compound	space group	method	main peak of electron energy loss by TDDFT [eV]
cubic CsGeCl3	Pm-3m	time-dependent r2SCAN	21.3
B4 Hf1 Mn1	Cmmm	time-dependent LDA	24.0
Al2 Pt1 Sr1	Cmcm	time-dependent LDA	14.0
Re7 Tc2	R$\bar{3}$m	time-dependent LDA	28.6
AgHg2AlS4	I-42m	time-dependent LDA	17.4
MgH3SCl3	Pm	time-dependent LDA	20.7
Pt4 Ru1 Si1 Ta1	P4/mmm	time-dependent LDA	27.8
Li2Al3O4N	R-3m	time-dependent r2SCAN	24.9